Computed values

DFT-LDA predicts that monoclinic (P21/c) ZrO2 with Y on 6.25% of the cation sites, Ti on 3.12% of the cation sites and compensating vacancies on 1.56% of the O sites (stress-free, one quasi-random Zr29Y2TiO63 cell) (remark: not checked against measurements) has an energy relative to the polar orthorhombic Pca2_1 phase of -35.5 meV per formula unit. LAK on r2SCAN geometries gives a Ga atom (bonded to 4 O; 2.83 Å from the defect) at an O vacancy holding one H (charge +1; as H on metal; the missing O was bonded to 2 In and 2 Zn; nearest metals Zn at 1.8 Å, Zn at 1.8 Å, In at 2.6 Å, In at 2.7 Å and Ga at 2.8 Å) in amorphous InGaZnO4 generated with a cooling rate of 270 K/ps (remark: such values missed their lab check; a learned potential made the glass) a C_Q(⁷¹Ga) of -17.0 MHz. HSE06 ΔSCF on r2SCAN+rVV10 geometries predicts that an I atom (in HfI4; bonded to Hf; one of 3 alike) of reacted HfI4 (inserted into a surface Si-O bond) on dried a-SiO2 with strained, exposed Si atoms and 1.4 free OH groups per nm² (coverage 0.69 × 10¹⁴ cm⁻²) (remark: its lab check passed, but had no case like this; one small patch, and a learned potential made the glass; the surface is metastable, as it has a lower form; other products may be lower) has a BE(I 3d5/2) relative to E_vac of the surface prior to adsorption (single-line experimental calibration) of 625.36 eV. r²SCAN gives a Si vacancy near the interface of pseudomorphic Si0.75Ge0.25 on Si(001) (4.8 Å into the Si from interface 1, at a site bonded to 4 Si, Fermi level at the VBM of Si0.75Ge0.25, against Si) (remark: one site in one model; not checked against measurements) a defect formation energy in charge state +2 of 4.42 eV, a defect formation energy in charge state +1 of 4.16 eV, a defect formation energy in charge state 0 of 3.99 eV, a defect formation energy in charge state -1 of 4.27 eV and a defect formation energy in charge state -2 of 4.67 eV. r²SCAN predicts that a Ga atom (bonded to 4 O; 2.81 Å from the defect) at an O vacancy holding one H (charge +1; as H on metal; the missing O was bonded to 2 In, 1 Ga and 1 Zn; nearest metals Zn at 1.8 Å, In at 2.0 Å, In at 2.1 Å, Ga at 2.8 Å and Ga at 3.5 Å) in non-crystalline In–Ga–Zn oxide with [In]:[Ga]:[Zn] = 3:1:2 (remark: not checked against measurements; a learned potential made the glass; without the cell's charged background, about 0.2 eV higher per unit of positive charge; with the core hole its sign may differ) has a Ga 1s XPS binding energy shift (initial-state approximation) referenced to the mean of all Ga sites in the defect-free film of 0.23 eV and a Ga 1s binding energy shift without final-state effects, relative to the same atom in the absence of the defect of 0.11 eV. r2SCAN+rVV10 predicts that a free-standing (100) film of 6 cation layers cut from antipolar orthorhombic (Pbca) Hf0.5Zr0.5O2 (indexed on a 10.0 × 5.2 × 5.1 Å cell, Hf and Zr in alternate planes, 1×2 cell, bare) (remark: not checked against measurements) has an in-plane surface stress τ in the direction of the 5.06 Å cell vector (positive in tension) of -2.40 N/m, a surface stress perpendicular to the 5.06 Å cell edge (tensile positive) of 0.69 N/m and a shear surface stress along the 5.06 Å cell edge (absolute value) of 0.01 N/m. r2SCAN+rVV10 gives ZrCl4 on the chlorinated rutile TiO2(110) surface carrying 2.6 terminal and 2.6 bridging Cl atoms per nm² (coverage 0.87 × 10¹⁴ cm⁻², molecular state) (remark: not checked against measurements; depends on the slab's thickness) an adsorption energy, negative when adsorption is favourable of -1.10 eV. harmonic transition-state theory on rev-vdW-DF2 gives the reaction BN* → B* + N* on Ir(211) (remark: this method missed its lab check on barriers; the barrier may be too low, as DFT didn't follow the whole path) a log10 of the forward rate coefficient in s⁻¹ at 200 °C of -0.6, a log10 of the forward rate coefficient in s⁻¹ at 300 °C of 1.8, a log10 of the forward rate coefficient in s⁻¹ at 400 °C of 3.4 and a log₁₀(k_−1/s⁻¹), reverse step, per site with θ = 1 for each reacting adsorbate, T = 300 °C of 1.5. r²SCAN predicts that P substituting for Co at the coincidence interface of Si-terminated CoSi2(111) with β-Si3N4(0001) (one impurity atom per 0.49 nm², near-coincidence match of 4:1 surface cells, in-plane rotation 0°, misfit accommodated by straining Si3N4 -1.2% and -1.2%) (remark: not checked against measurements; an idealized interface, with no sites tried inside the Si3N4) has a min E_seg vs. substitutional solute in bulk CoSi2 (E_seg < 0: segregation favored) of -0.77 eV. scalar-relativistic r2SCAN predicts that an isolated neutral He–V atom pair (interaction energy as a fraction of the bare internuclear repulsion, lowest state identified) (remark: not checked against measurements; r2SCAN's free V atom has a configuration that isn't the lowest in CCSD(T)) has a V(r)/[Z₁Z₂e²/(4πε₀r)] at a separation of 0.45 Å of 0.118, a V(r)/[Z₁Z₂e²/(4πε₀r)] at a separation of 0.5 Å of 0.0973, a V(r)/[Z₁Z₂e²/(4πε₀r)] at a separation of 0.6 Å of 0.0690, a V(r)/[Z₁Z₂e²/(4πε₀r)] at a separation of 0.7 Å of 0.0506, a V(r)/[Z₁Z₂e²/(4πε₀r)] at a separation of 0.8 Å of 0.0373 and a V(r)/[Z₁Z₂e²/(4πε₀r)] at a separation of 0.9 Å of 0.0271. RPBE//rev-vdW-DF2 predicts that SiH3OH* → SiH2OH* + H* on Ru/Si-terminated RuSi(110) with the CsCl structure (remark: not checked against measurements) has a reaction energy at infinite separation of the adsorbed species of 0.04 eV. PBEsol on r2SCAN geometries predicts that an O vacancy (3.9 Å into the amorphous Al2O3 from the electrode's outer plane; nearest its centre are O at 1.7 Å, Al at 2.1 Å and Al at 2.1 Å) in a stack of amorphous Al2O3 between Mo(110) electrodes with 6.2 more O per nm² (remark: atoms' shifts narrowly missed their lab check; one small model of the interface; the stack has a lower, rebuilt form; includes a wider rearrangement of the stack) has a defect-induced initial-state Al 2p core-level shift for one atom 3.1 Å from the defect center of 0.06 eV, an initial-state contribution to the defect-induced O 1s binding-energy shift ΔEB of an individual atom 3.3 Å from the defect center (algebraically lower of 2 distinct shifts at that distance) of 0.26 eV, a defect-induced initial-state O 1s binding-energy shift for one atom 3.3 Å from the defect center (higher-valued of 2 site types at that distance) of 0.36 eV, a defect-induced initial-state Al 2p core-level shift for one atom 3.4 Å from the defect center of 0.28 eV and a defect-induced initial-state O 1s core-level shift for one atom 3.4 Å from the defect center of 0.13 eV.